First-principles data

Co₂GeSi in No. 4, [001] axis strained uniaxially by -1.2% | r2SCAN | strain energy Es 1.338 meV atom⁻¹ | uniaxial stress (+ tensile, − compressive) -3.207 GPa
Cd₂SSe in No. 156, (11-20) plane strained biaxially by +1.5% | Stillinger-Weber (force field) | strain energy Es 4.356 meV atom⁻¹ | mean in-plane stress σ∥ (positive = tensile) 1.749 GPa
Li₂TaNbO₆ in No. 148, (0001)-plane biaxial strain: +2.4%, cell clamped out of plane | MACE-MPA-0 (machine-learned potential) | strain energy Es 11.92 meV atom⁻¹ | mean in-plane stress σ∥ (positive = tensile) 6.780 GPa
TiPBr in No. 187, (0001) plane strained biaxially by -1.5% | rVV10 | strain energy Es 4.750 meV atom⁻¹ | mean in-plane stress σ∥ (positive = tensile) -2.228 GPa
Ga₂AsSb in No. 25, (100)-plane biaxial strain: +2.4%, cell clamped out of plane | PBE | strain energy Es 11.26 meV atom⁻¹ | mean in-plane stress σ∥ (positive = tensile) 2.770 GPa
cubic LaAlO₃, (111) plane strained biaxially by +2% | r2SCAN | strain energy Es 12.73 meV atom⁻¹ | mean in-plane stress σ∥ (positive = tensile) 9.062 GPa
gamma-GaSe in No. 160, (0001)-plane biaxial strain: +3%, cell clamped out of plane | PBE+D3(BJ) | strain energy Es 14.24 meV atom⁻¹ | mean in-plane stress σ∥ (positive = tensile) 3.084 GPa
TaNb₅N₆ in No. 189, (0001) plane strained biaxially by -0.8% | CHGNet 0.3.0 (machine-learned potential) | strain energy Es 0.718 meV atom⁻¹ | mean in-plane stress σ∥ (positive = tensile) -1.392 GPa
PtS₂ in No. 164, (0001) plane strained biaxially by -0.8% | LDA | strain energy Es 1.804 meV atom⁻¹ | mean in-plane stress σ∥ (positive = tensile) -2.166 GPa
Pt₂Al₃ in No. 164, (0001) plane strained biaxially by -0.8% | MEAM (force field) | strain energy Es 2.158 meV atom⁻¹ | mean in-plane stress σ∥ (positive = tensile) -2.683 GPa
LiGeTaO₅ in No. 15, [010] axis strained uniaxially by +2.4% | PET-OMat-S (machine-learned potential) | strain energy Es 3.361 meV atom⁻¹ | uniaxial stress (+ tensile, − compressive) 3.415 GPa
HfZrNb₂O₈ in No. 10, [010] axis strained uniaxially by +3% | PET-OMAD-S (machine-learned potential) | strain energy Es 6.334 meV atom⁻¹ | uniaxial stress (+ tensile, − compressive) 6.467 GPa
NaLiTa₂O₆ in No. 146, [1-100] axis strained uniaxially by -3% | MACE-MPA-0 (machine-learned potential) | strain energy Es 6.229 meV atom⁻¹ | uniaxial stress (+ tensile, − compressive) -5.773 GPa
RbMg2AsSe in I-4m2, -0.5% biaxial strain in the (001) plane | PBEsol | strain energy Es 0.373 meV atom⁻¹ | mean in-plane stress σ∥ (positive = tensile) -0.356 GPa
MgCd₂Zn₂Te₅ in No. 44, (001) plane strained biaxially by -2% | PET-OMAD-S (machine-learned potential) | strain energy Es 3.683 meV atom⁻¹ | mean in-plane stress σ∥ (positive = tensile) -0.959 GPa
NaLaScNbO₆ in No. 12, [100] axis strained uniaxially by +3% | PBEsol | strain energy Es 7.418 meV atom⁻¹ | uniaxial stress (+ tensile, − compressive) 6.305 GPa
Cu2Ti3TeP6O24 in R3, +3% biaxial strain in the (0001) plane, other dimensions held | PBEsol | strain energy Es 18.37 meV atom⁻¹ | mean in-plane stress σ∥ (positive = tensile) 7.117 GPa
zinc-blende ZnS, [111] axis strained uniaxially by +0.8% | WC | strain energy Es 0.476 meV atom⁻¹ | uniaxial stress (+ tensile, − compressive) 0.774 GPa
Sn3Ge3As8 in R3, -3% uniaxial strain along [0001], other dimensions held | r2SCAN | strain energy Es 7.329 meV atom⁻¹ | uniaxial stress (+ tensile, − compressive) -3.118 GPa
Mo₂SSe₃, free-standing 2D crystal, uniaxial strain of +4% parallel to the shortest primitive vector, no Poisson relaxation | GFN1-xTB (tight binding) | strain energy Es 11.61 meV atom⁻¹ | σ2D (uniaxial, tensile positive) 2.755 N/m
NbMoS₄, free-standing 2D crystal, +1.5% in-plane uniaxial strain perpendicular to the shortest lattice vector, other dimensions fixed | PET-MAD-S 1.6 (machine-learned potential) | strain energy Es 2.158 meV atom⁻¹ | σ2D (uniaxial, tensile positive) 1.487 N/m
Sr₂MnFeO₆ in No. 123, (001) plane strained biaxially by -0.75% | SevenNet-l3i5 (machine-learned potential) | strain energy Es 0.636 meV atom⁻¹ | mean in-plane stress σ∥ (positive = tensile) -1.169 GPa
Hf₃TiNb₂N₆ in No. 164, (0001) plane strained biaxially by +1.5% | PET-OMat-S (machine-learned potential) | strain energy Es 6.027 meV atom⁻¹ | mean in-plane stress σ∥ (positive = tensile) 5.874 GPa
LiBiCr4O8 in I-4m2, +3.6% uniaxial strain along [100] | SevenNet-l3i5 (machine-learned potential) (remark: doubtful) | strain energy Es 4.083 meV atom⁻¹ | uniaxial stress (+ tensile, − compressive) 3.081 GPa
Ba₃ZrTi₂O₉ in No. 99, (001)-plane biaxial strain: +2.25%, cell clamped out of plane | PET-OMAD-S (machine-learned potential) | strain energy Es 15.21 meV atom⁻¹ | mean in-plane stress σ∥ (positive = tensile) 7.682 GPa
antifluorite Na₂Te, [111] axis strained uniaxially by +1.6% | PBE | strain energy Es 0.751 meV atom⁻¹ | uniaxial stress (+ tensile, − compressive) 0.456 GPa
BN, free-standing 2D crystal, uniaxial Δa/a0 = +2.4%, with a the shortest lattice vector | PBEsol (remark: doubtful: it includes the strain energy of another functional's geometry) | strain energy Es 16.31 meV atom⁻¹
KLaTi₂O₆ in No. 38, (001) plane strained biaxially by -2% | PET-MAD-S 1.6 (machine-learned potential) | strain energy Es 11.20 meV atom⁻¹ | mean in-plane stress σ∥ (positive = tensile) -7.801 GPa
W₆Mo in No. 148, (0001) plane strained biaxially by +4.5% | MACE-MPA-0 (machine-learned potential) | strain energy Es 93.69 meV atom⁻¹ | mean in-plane stress σ∥ (positive = tensile) 19.35 GPa
MnFe₆Co in No. 123, (001)-plane biaxial strain: -1.5%, cell clamped out of plane | MEAM (force field) | strain energy Es 6.645 meV atom⁻¹ | mean in-plane stress σ∥ (positive = tensile) -6.273 GPa
NaCuO in No. 139, [100] axis strained uniaxially by +3% | PBE | strain energy Es 2.507 meV atom⁻¹ | uniaxial stress (+ tensile, − compressive) 1.780 GPa
Ag₅In₄Sn in No. 8, (010)-plane biaxial strain: +2%, cell clamped out of plane | PET-MAD-S 1.6 (machine-learned potential) | strain energy Es 6.209 meV atom⁻¹ | mean in-plane stress σ∥ (positive = tensile) 2.200 GPa